DFT results

compound	symmetry	functional	Voigt–Reuss–Hill shear modulus [GPa]	Young's modulus E in the Hill approximation [GPa]	elastic modulus C$_{11}$ [GPa]	elastic modulus C$_{12}$ [GPa]	elastic modulus C$_{13}$ [GPa]	elastic modulus C$_{33}$ [GPa]
GeSSe	#186	PET-OMat-S+D3(BJ) (machine-learned potential)	20.94	53.17	113.0	43.43	15.41	36.68